First-principles data

Q: What does r2SCAN-D4//ωB97X-D3(BJ) give for the gas-phase dissociative electron attachment e⁻ + La(OMe)3 → La(OMe)2⁻ + OCH3 (remark: not checked against measurements)?
A: The thermochemical threshold at 0 K is 3.92 eV.

Task: estimate the r2SCAN+rVV10//rev-vdW-DF2 result for the surface reaction CH3N(CH2)CH3_ads → CH3N(CH)CH3_ads + H_ads on single-crystal Ir(111) (remark: not checked against measurements).
Answer: ΔE_rxn (species adsorbed separately) -0.34 eV

Q: What does HSE06 hybrid DFT give for a-In-Ga-Zn-O (In:Ga:Zn = 1:4:1) containing an F_i defect (at a site where it rests at charge -1 as a fluoride ion, with F bonded to Ga at 2.07 Å, Ga at 2.24 Å, In at 2.35 Å, Fermi level at the conduction band minimum, against ½F2) (remark: a learned potential made the glass; not checked against measurements; one site in one model)?
A: The energy of formation for charge state -1 is -3.05 eV.

Task: estimate the scalar-relativistic ωB97M-V result for an isolated pair of neutral F and Br atoms (lowest electronic state found, head-on collision, by centre-of-mass energy) (remark: not checked against measurements).
Answer: distance of closest approach r_0 at E = 1000 eV 0.4298 Å and distance of closest approach r_0 at E = 3000 eV 0.2807 Å